Computed values

We ran v2-sregTM on Lu2Mn3NiSn4 (C222) and found that its magnetic moment per atom is 0.80 μ_B/atom.